First-principles data

Crystal & Space group & System & Functional & Surface-state fraction G$_{SS}$/G of the ballistic conductance (states over 75% localised within 5 Å of the surface) [%] \\
\hline
cubic Cu & No. 225 & freestanding (110) thin film (t = 4.05 nm), 32 ML, T = 300 K, I ∥ [1$\bar{1}$0], atomic-sphere projection & r²SCAN & 1 \\
cubic Nb & No. 229 & freestanding (100) thin film (t = 2.99 nm), 18 ML, T = 300 K, I ∥ [001], atomic-sphere projection & r²SCAN & 2 \\
NiAl & Pm-3m & free-standing 4.05 nm thick (110) film, 20 atomic layers, 300 K, current along [001], by projection on atomic spheres & r²SCAN & 4 \\
cubic CoAl & No. 221 & freestanding (110) thin film (t = 4.99 nm), 25 ML, T = 300 K, I ∥ [001], atomic-sphere projection & GGA-PBEsol & 13 \\